Calculations on the reaction Ru(C2H5)Cp(CO)2* → Ru(CH3CH)Cp(CO)2* + H* on Ru(10-11) with r2SCAN+rVV10//rev-vdW-DF2 (remark: the same calculation in rev-vdW-DF2 missed its lab check) yield a barrier height from the adsorbed reactant to the transition state of 0.35 eV and a transition-state energy relative to the gas-phase reactant of -3.55 eV.
Calculations on amorphous Ta2O5 with one added Ru atom (charge +3, mean over cells) with DD-PBE0 on r2SCAN geometries (remark: not checked against measurements; a learned potential made the glass; a lower path may be missing) yield an energy barrier to migrate 10 Å from the most stable site of 2.43 eV.
With r2SCAN+rVV10, we obtain for the reaction [C2H5O]* + MoOCl4 → Cl* + [C2H5O]MoOCl3 at a full inhibitor layer of ethanol (bound by EtOH → C2H5O* + ½ H2; 6.7 per nm²) on bare TiN(100) slab (1.78 nm² cell) (remark: not checked against measurements) a reaction energy between isolated reactants and isolated products of -0.51 eV.
With r2SCAN+rVV10, we obtain for hexafluoroacetylacetone (enol) adsorbed on bare NiAl(110) (coverage 1.08 per nm², intact) (remark: this method missed its lab check) an adsorbate binding energy Eb (more negative = stronger binding) of -1.62 eV.
With r2SCAN+rVV10, we obtain for polar orthorhombic (Pca21) ZrO2 with Ta on 12.5% of the cation sites and N on 6.25% of the anion sites (stress-free, one quasi-random Zr28Ta4O60N4 cell, uniform polarization reversal with the polar and spacer layers swapping roles) an average relative displacement of anions and cations on polarization reversal of 0.570 angstrom and an effective charge per anion over the polarization reversal path of -2.04 e.
Calculations on a neutral As atom on Si's site in adsorbate-free Si(001)-(2×1) (2.36 nm² cell) with RPBE//r2SCAN+rVV10 (remark: r2SCAN+rVV10 missed its lab check) yield a segregation energy from the ninth to the top atomic layer, negative if favourable of -1.22 eV, an E_seg, 9th → 2nd layer (negative if favorable) of -0.33 eV, a segregation energy from the ninth to the third atomic layer (between the dimer rows), negative if favourable of -0.11 eV, a third-layer segregation energy under a dimer row, referenced to the ninth layer, negative if favourable of -0.28 eV, a layer-9-to-layer-4 segregation energy, inter-row position, negative values favour segregation of -0.14 eV and an E_seg, 9th → 4th layer, under a dimer row (negative if favorable) of -0.36 eV.
Calculations on the gas-phase dissociation Zn(MeCp)⁺ → Zn + MeCp⁺ with ωB97M-V//ωB97X-D3(BJ) (remark: not checked against measurements; unsure, as CCSD(T) disagrees; a ground state's spin is unsure) yield a fragmentation energy at 0 K of 1.19 eV.
With HISS, we obtain for substitutional N on the O site in amorphous In-Zn-O (In:Zn = 2:1) (mean over sites) (remark: a learned potential made the glass; not checked against measurements, and a related check on crystals missed; a single hole may be bound too weakly) a defect correlation energy U_eff of -0.06 eV.